First-principles data

1. In2Al2AsSb3 (space group P3m1), (11-20) surface, 8.8 Å film: DFT (r2SCAN) calculated smallest direct gap 1.492 eV
2. Sc<sub>3</sub>Se<sub>2</sub>S<sub>2</sub> (space group P-1): DFT (r2SCAN) density of states within about 0.4 eV of the Fermi level 0.301 states/eV per atom
3. Ba3YSb2O9 (space group P-3m1), neutral Y-on-Ba antisite (site 1 of 2), 30-atom cell, from the pure elements: MS-PBEl (remark: doubtful: it includes the strain energy of another functional's geometry) formation energy 1.81 eV
4. V3MnGa2C2 (space group P3m1), Pb substituting for Ga (next to 6 Ga and 6 V), 12.5% Pb: PBEsol+DMFT largest lasting moment of a d shell in the paramagnet 1.141 μB, largest instantaneous moment of a d shell 2.195 μB
5. Ti4MoC4 (space group I4/m): r2SCAN+SOC formation energy -0.86 eV/atom
6. ordered YSe<sub>0.75</sub>S<sub>0.25</sub> (space group Pm-3m): SCAN density of states within about 0.4 eV of the Fermi level 0.486 states/eV per atom
7. PdTeI (space group P4<sub>2</sub>/mmc), Se on the Te site, substituted fraction x = 1/8: PET-OMat-S (machine-learned potential) substitution energy 0.21 eV
8. CaIrO4 (space group P21/c), Os substituting for Ir, 1 in 4: DFT (PBEsol) density of states within about 0.4 eV of the Fermi level 0.594 states/eV per atom
9. ErSCl (space group Pmmn): rVV10 lattice constant a 4.022 Å, lattice constant b 5.348 Å, lattice constant c 7.312 Å, density 4.958 g/cm³, mean distance to the nearest neighbour 2.680 Å, mean spacing of the layers 7.312 Å
10. FeCo<sub>4</sub>Pd<sub>6</sub>Cu (space group Pmm2): DFT (r2SCAN) volume 13.4 Å³/atom
11. barium silver bismuth sulfide (BaAgBiS3) (space group P21/m), (0 0 1) surface, 8.8 Å thick film: hybrid DFT (HSE06) calculated smallest direct gap 2.607 eV
12. Y<sub>3</sub>Sc<sub>5</sub>N<sub>8</sub> (space group Cm), neutral vacant Sc site (site 1 of 5), 32-atom supercell, referenced to the pure elements: BEEF-vdW (remark: doubtful: it includes the strain energy of another functional's geometry) formation energy 8.97 eV
13. Cd3Zn2S2Se3 (space group R3m): DFT (PBEsol) calculated smallest direct gap 0.554 eV
14. Ba<sub>5</sub>InSi<sub>2</sub> (space group Fmmm), Al on the In site, substituted fraction x = 1/4: DFT (r2SCAN) substitution energy 0.99 eV
15. SnP<sub>2</sub>O<sub>6</sub>F<sub>2</sub> (space group P-3), 2D sheet, layer number N = 1: rev-vdW-DF2 formation energy -2.27 eV/atom
16. PbAl<sub>2</sub>ZrO<sub>6</sub> (space group P-3m1), (11-20) surface, 5.2 Å thick film: hybrid DFT (HSE06) ionization energy 5.24 eV
17. ordered Ba<sub>0.25</sub>Ca<sub>0.75</sub>Rh<sub>2</sub>In (space group R-3m): DFT (PBEsol) volume 22.9 Å³/atom
18. SrCaGe (space group P4/nmm): LAK (remark: doubtful: it includes the strain energy of another functional's geometry) formation energy -0.55 eV/atom
19. MoNiAl<sub>10</sub> (space group R-3), Fe on the Ni site, substituted fraction x = 1/4: DFT-LDA density of states within about 0.4 eV of the Fermi level 0.494 states/eV per atom
20. WV<sub>2</sub>O<sub>5</sub>N (space group Cm), pair in the middle configuration: PBEsol+DMFT largest lasting moment of a d shell in the paramagnet 1.926 μB, largest instantaneous moment of a d shell 2.199 μB
21. NdSBr (space group P2<sub>1</sub>/c), (010) surface, 10.5 Å thick film: DFT (PBEsol) net magnetic moment 1.00 μB/atom
22. BaRhSbO6 (space group P312), Pd substituting for Rh, 1 in 6: DFT (r2SCAN) lattice constant a 5.266 Å, lattice constant c 5.783 Å, mean distance from the doped site to its 6 nearest neighbours 2.002 Å, change in volume per atom 0.070 %
23. Ti<sub>5</sub>Te<sub>4</sub> (space group I4/m), Mn on the Ti site (12-fold site), 10% Mn doping: N12 density of states within about 0.4 eV of the Fermi level 0.782 states/eV per atom, spin polarisation near the Fermi level 5.90 %, largest spin moment on one atom 2.131 μB
24. In<sub>3</sub>N<sub>2</sub>As (space group Cm), neutral vacant In site (site 6 of 6), 36-atom supercell, referenced to the pure elements: PET-OMAD-S (machine-learned potential) formation energy 1.36 eV
25. ScCu<sub>4</sub>Al (space group F-43m), neutral Sc-on-Cu antisite defect, 24-atom supercell, referenced to the pure elements: optB88-vdW (remark: doubtful: it includes the strain energy of another functional's geometry) formation energy 1.55 eV
26. Mg2NiAg (space group Fm-3m), neutral Ag vacancy, 32-atom cell: DFT (PBEsol) density of states within about 0.4 eV of the Fermi level 0.428 states/eV per atom
27. half-Heusler TaCoSn (space group F-43m), (110) surface, 8.3 Å thick film: hybrid DFT (HSE06) electron affinity 4.17 eV
28. Mg2Zn2Se3Te (space group Cm), Sb substituting for Se (next to 1 Mg and 3 Zn), 1 in 12: DFT (r2SCAN) net spin moment of the cell 1 μB, largest spin moment on one atom 0.263 μB
29. Ti6Al2O (space group Fm-3m), Pb substituting for Ti, 1 in 24: DFT (r2SCAN) lattice constant a 8.200 Å, mean distance from the doped site to its nearest neighbour 2.673 Å, change in volume per atom 2.150 %
30. LiLuTe<sub>2</sub> (space group P-3m1), neutral H interstitial, periodic cell with 36 atoms: hybrid DFT (HSE06) calculated widest gap near the Fermi level 1.851 eV, calculated gap between filled and empty levels 0.000 eV
31. InAs (space group P42/mnm), (001) surface, 6.5 Å film: HSEsol calculated smallest direct gap 0.731 eV; vs expt.: bulk InAs (F-43m): band gap = 0.35 eV (298 K)
32. CsZnInP2 (space group C2/m), (100) surface, 13.3 Å film: hybrid DFT (HSE06) surface energy 0.42 J/m2